r2SCAN meta-GGA gives CuRh2Ir2 (Cm) (under 20 GPa) a longest Cu bond length in the first coordination shell of 2.632 angstrom and a relative change in volume ΔV/V0 of -5.734 %.

r²SCAN+D3(BJ) gives Sn2HfSe6 (R-3) (uniaxial strain ∥ [11-20]: +2.4%) a strain energy per atom of 4.140 meV/atom and a stress along the uniaxial loading direction (positive for tension) of 2.083 GPa.

r²SCAN+D3(BJ) predicts that ordered PtSe1.2Te0.8 (P3m1) (under 0.5 GPa) has a volume of 21.8 Å^3/atom.

HSE06 hybrid DFT gives AlGaIn2P3Sb (Cm) (+2% biaxial (001) strain at constant perpendicular cell length) a minimum optical phonon frequency ω_min at the Γ point (imaginary modes negative) of 66.26 cm^-1.

r2SCAN meta-GGA predicts that hexagonal dipalladium silicide has a minimum optical phonon frequency ω_min at the Γ point (imaginary modes negative) of 36.37 cm^-1.

HISS+SOC predicts that VAgBeO4 (I-4) has a calculated direct gap Eg,dir of 4.272 eV.

r2SCAN meta-GGA predicts that SrMgNI (P63mc) has a volume of 22.0 Å^3/atom.

HSE06 hybrid DFT predicts that Rh3PdGa2 (P-3m1) has a mean density of states in a window of roughly ±0.2 eV centred on EF of 0.481 states/eV per atom.

HSEsol+SOC predicts that BaAsF (Cmcm) (+1% (001) biaxial strain) has a strain energy per atom of 1.608 meV/atom and an average in-plane stress (σxx + σyy)/2 (tensile > 0) of 1.037 GPa.

DFT (PBEsol) predicts that GaInCr2O8 (Imm2) has a minimum optical phonon frequency ω_min at the Γ point (imaginary modes negative) of -207.5 cm^-1.

HISS gives In3GaP3As (Cm) a calculated E_gap of 1.59 eV.

DFT-LDA predicts that ScInAl2N4 (R-3m) (-2.4% biaxial strain in the (0001) plane) has a strain energy per atom of 21.50 meV/atom and an average in-plane stress (σxx + σyy)/2 (tensile > 0) of -14.88 GPa.